Calculations on rhombohedral gadolinium oxide (Gd$_{2}$O$_{3}$) (space group R$\bar{3}$c) with r²SCAN yield an average Bader charge of Gd of 2.12 e and an average Bader charge of O of -1.41 e.